According to GGA-PBEsol, ordered Na1.5Li0.5BeF4 (space group No. 15) has a ΔEf of -3.02 eV atom⁻¹.
According to HSE06 hybrid DFT, ZnWN2 (space group P3m1) has a ΔEf of -0.32 eV atom⁻¹.
At the HSE06 hybrid DFT level, Rb2CdGeTe4 (space group I-42m) shows a ΔEf of -0.71 eV atom⁻¹.
At the r²SCAN+rVV10 level, InSiAs (space group No. 44) shows a ΔEf of -0.15 eV atom⁻¹.